Calculated properties

Co2Ni3Si10 [I4/mmm, tetragonal] ((001)-plane biaxial strain: -1.5%) was studied in PBEsol, where its strain normal to the (001) plane equals 1.718 %.
Within PBEsol, PbSnSeTe [P4/mmm, tetragonal] ((001)-plane biaxial strain: -3%) is found to have a strain normal to the (001) plane of 0.285 %.
CuAu-ordered GaAlN2 [P-4m2] (+1% biaxial strain in the (001) plane) was studied in PBE, where its strain normal to the (001) plane equals -1.079 %.
β-Ta [P42/mnm, tetragonal] ((001)-plane biaxial strain: -1%) was studied in PBE, where its strain normal to the (001) plane equals 1.020 %.
SrRuO3 [I4/mcm] (-1.6% biaxial strain in the (001) plane) was studied in PBEsol, where its strain normal to the (001) plane equals 1.411 %.
Within PBEsol, HfGeSi2O8 [I-4m2, tetragonal] ((001)-plane biaxial strain: -3%) is found to have a strain normal to the (001) plane of 2.495 %.
Within PBEsol, In2GaPAs2 [P-4m2] (+1% biaxial strain in the (001) plane) is found to have a strain normal to the (001) plane of -1.039 %.
Zn2SSe [P-4m2] (+0.75% biaxial strain in the (001) plane) was studied in r²SCAN, where its strain normal to the (001) plane equals -0.901 %.
Within PBE, Sr2TiRuO6 [P4/mmm, tetragonal] ((001)-plane biaxial strain: +1.5%) is found to have a strain normal to the (001) plane of -0.790 %.
Within PBE, BaMnSb2 [I4/mmm] (-1% biaxial strain in the (001) plane) is found to have a strain normal to the (001) plane of 0.843 %.
Within PBEsol, defect chalcopyrite CdGa2Te4 ((001)-plane biaxial strain: +2.4%) is found to have a strain normal to the (001) plane of -2.632 %.
Within PBEsol, MgTe3 [P-421m, tetragonal] ((001)-plane biaxial strain: -3%) is found to have a strain normal to the (001) plane of 3.499 %.
Fe4AsPCl2 [P4mm, tetragonal] ((001)-plane biaxial strain: +2%) was studied in PBE+D3(BJ), where its strain normal to the (001) plane equals -1.532 %.
Within PBEsol, Fe2PtNi9 [P4/mmm] (+3% biaxial strain in the (001) plane) is found to have a strain normal to the (001) plane of -3.644 %.
Within r²SCAN, rutile TiO2 [P42/mnm, tetragonal] ((001)-plane biaxial strain: -0.5%) is found to have a strain normal to the (001) plane of 0.328 %.
Within PBEsol, Hf2Nb2CrN5 [I4/mmm, tetragonal] ((001)-plane biaxial strain: -1.2%) is found to have a strain normal to the (001) plane of 0.758 %.
Within PBEsol, β-SrSi2 [I41/amd] (+1.5% biaxial strain in the (001) plane) is found to have a strain normal to the (001) plane of -0.540 %.
NaNb4O5F [P4/mmm, tetragonal] ((001)-plane biaxial strain: +2%) was studied in r²SCAN, where its strain normal to the (001) plane equals -1.052 %.
Within PBEsol, Sr2TiSnO6 [I4/m, tetragonal] ((001)-plane biaxial strain: +1%) is found to have a strain normal to the (001) plane of -0.680 %.
RuCoSi2 [P4/mmm, tetragonal] ((001)-plane biaxial strain: -1.5%) was studied in PBEsol, where its strain normal to the (001) plane equals 1.177 %.
Sr3Zr3In2N2 [P-4m2, tetragonal] ((001)-plane biaxial strain: +1.2%) was studied in PBEsol, where its strain normal to the (001) plane equals -0.659 %.
red HgI2 ((001)-plane biaxial strain: -2.4%) was studied in PBE+D3(BJ), where its strain normal to the (001) plane equals 3.325 %.
Within PBE, Fe [I4/mmm, tetragonal] ((001)-plane biaxial strain: +1.6%) is found to have a strain normal to the (001) plane of -1.203 %.
AuCuSn8 [C222, orthorhombic] ((001)-plane biaxial strain: -0.5%) was studied in PBE (remark: doubtful), where its strain normal to the (001) plane equals 0.416 %.